Simulation summary

| Crystal | Symmetry | Method | Remark | Result |
|---|---|---|---|---|
| Ca5CdSe6 | No. 12 | r2SCAN+rVV10 | - | m*_DOS (electrons) 0.36 m0; effective density of states at the conduction band edge at room temperature 5.3e+18 cm^-3; energy separation between the two lowest conduction bands 1.40 eV; effective mass of a hole (m*h) 1.1 m0; mh* (DOS) 2.0 m0; effective density of states at the valence band edge at room temperature 6.9e+19 cm^-3 |
| Sc8Ge3SiTe4 | No. 166 | HSE06 hybrid DFT | - | theoretical Eg^SOC 0.00 eV |
| BaRhIr2Ga4 | No. 166 | r2SCAN meta-GGA | - | real part of the dielectric function at 633 nm 2.4; Im(ε) at 633 nm 16 |
| Y4SiTe3 | No. 65 | r2SCAN+rVV10 | - | Im ε_inter at ħω = 0.5 eV 15; Im ε_inter at ħω = 0.75 eV 4.1; Im ε_inter at ħω = 1 eV 5.6; Im ε_inter at ħω = 1.25 eV 6.7; Im ε_inter at ħω = 1.5 eV 5.5; Im ε_inter at ħω = 2 eV 7.8 |
| Hf2NiAs | No. 11 | r2SCAN meta-GGA | - | reflectance (λ = 450 nm) 39 %; reflectance (λ = 550 nm) 42 %; reflectance (λ = 633 nm) 45 %; reflectance (λ = 650 nm) 45 % |
| NiSbF | No. 31 | r2SCAN meta-GGA | - | D(EF) with spin-orbit interaction 0.22 per eV per atom |
| Tl2CdFeF6 | No. 71 | r2SCAN+U | - | magnetic moment per atom 0.00 μB/atom |
| CsScCrCl6 | No. 5 | r2SCAN+U+rVV10 | - | Curie–Weiss θ 1.9 K |
| RbK4I4Br | No. 87 | r2SCAN+rVV10 | - | Rb 4p electron count per atom (filled states) 6.0; band center ε_4p − E_VBM of occupied Rb states -9.29 eV; K 3p electron count per atom (filled states) 6.0; band center ε_3p − E_VBM of occupied K states -12.21 eV; I 5p electron count per atom (filled states) 5.7; band center ε_5p − E_VBM of occupied I states -0.52 eV |
| C15H21Br3 | No. 146 | r2SCAN+rVV10 | - | Br-site Vzz 68.4 ×10²¹ V/m²; EFG asymmetry parameter η at the Br site 0.03; unsigned quadrupole coupling constant (QCC) of Br 510 MHz; position of the highest-frequency peak in the bromine NQR spectrum 255 MHz |
| C16H17ClO4 | P-1 | r2SCAN+rVV10 | - | Cl-site Vzz 34.8 ×10²¹ V/m²; EFG asymmetry parameter η at the Cl site 0.15; unsigned quadrupole coupling constant (QCC) of Cl 68.8 MHz; position of the highest-frequency peak in the chlorine NQR spectrum 34.6 MHz |
| Ca2ZnSn | No. 11 | r2SCAN meta-GGA | - | real part of the dielectric function at 633 nm -4.1; Im(ε) at 633 nm 21 |
| scheelite-type LiBiMo2O8 | No. 82 | r2SCAN shifted to the HSE06 gap | - | n⊥c (λ = 589 nm) 2.42; nc(589 nm) 2.30 |
| Zr4CoNi3 | No. 25 | r2SCAN meta-GGA | - | fractional change in magnetic moment per fractional change in volume 4.05; bulk modulus (K) 142 GPa |
| Pd4Pt5Zn2 | No. 12 | r2SCAN meta-GGA | - | bulk modulus B0 212 GPa |
| CuTa2O6 | C2/m | r2SCAN+U | - | magnetic moment per atom 0.00 μB/atom |
| Ba4CaMn2MoO12 | No. 160 | r2SCAN+U | - | largest local spin moment inside an integration sphere 2.54 μ_B |
| CaCuGe | No. 194 | r2SCAN meta-GGA | - | Ca magnetic moment 0.04 μ_B; Cu magnetic moment 0.06 μ_B; Ge magnetic moment 0.07 μ_B |
| IrPd3Sn4 | No. 6 | r2SCAN meta-GGA | metallic, and in good metals electrons carry most of the heat | Pugh's ratio B/G 2.74; longitudinal sound velocity vL 4.11 km s⁻¹; speed of sound (transverse waves) 2.04 km s⁻¹; mean sound velocity vm 2.29 km s⁻¹; Debye temperature 254 K; minimum lattice thermal conductivity κ_min 0.63 W m⁻¹ K⁻¹ |
| CaTiSiO5 | C2/c | GW (G0W0@r2SCAN) | - | theoretical Eg^dir 5.43 eV; quasiparticle weight at the valence band maximum 0.75; quasiparticle renormalization factor Z at the CBM 0.74 |
| Hf2MoB2 | No. 71 | r2SCAN meta-GGA | - | reflectance (λ = 450 nm) 55 %; reflectance (λ = 550 nm) 51 %; reflectance (λ = 633 nm) 55 %; reflectance (λ = 650 nm) 55 % |
| La3GaSe6 | No. 36 | r2SCAN+rVV10 | - | C44 17.6 GPa; C55 17.2 GPa; C66 19.3 GPa |
| TiMoSi4 | C2/m | r2SCAN meta-GGA | - | D(EF) 0.30 per eV per atom |
| Sb(HF2)F4 | C2/m | r2SCAN+rVV10 | - | average partial charge on antimony by Bader partitioning 3.39 e; average partial charge on hydrogen by Bader partitioning 0.76 e; average partial charge on fluorine by Bader partitioning -0.69 e |
| Sr2SmCu2GaO7 | No. 46 | HSE06 hybrid DFT | 4f moments left out | max abs(m) in Cu atomic spheres 0.68 μ_B |
| InCrS3 | No. 36 | r2SCAN+rVV10 | - | In 5s electron count per atom (filled states) 1.0; band center ε_5s − E_VBM of occupied In states -6.43 eV; In 5p electron count per atom (filled states) 1.5; Cr 3d electron count per atom (filled states) 4.6; band center ε_3d − E_VBM of occupied Cr states -2.15 eV; S 3p electron count per atom (filled states) 4.6 |
| Eu2Au3Al4Si2 | Cmmm | r2SCAN meta-GGA | - | Bader volume averaged over Eu sites 19.5 Å3; Bader volume averaged over Au sites 34.5 Å3; Bader volume averaged over Al sites 8.3 Å3; Bader volume averaged over Si sites 21.8 Å3 |
| La2MgAu3Ge4 | No. 115 | r2SCAN meta-GGA | - | D(EF) with spin-orbit interaction 0.37 per eV per atom |
| KPbTiCl6 | No. 9 | HSE06 hybrid DFT | - | theoretical band gap Eg 2.73 eV |
| BaCeI4 | C2/c | r2SCAN+U | - | D(EF) 0.53 per eV per atom |
| Y2Ru2Ga | Immm | r2SCAN meta-GGA | - | Y 4d electron count per atom (filled states) 1.9; Y 4d-band center vs. EF (occupied states) -2.16 eV; Ru 4d electron count per atom (filled states) 7.5; Ru 4d-band center vs. EF (occupied states) -2.02 eV; Ga 4s electron count per atom (filled states) 1.2; Ga 4s-band center vs. EF (occupied states) -6.85 eV |
| KYSiS4 | No. 4 | r2SCAN meta-GGA | - | average electron effective mass 1.50 m0 |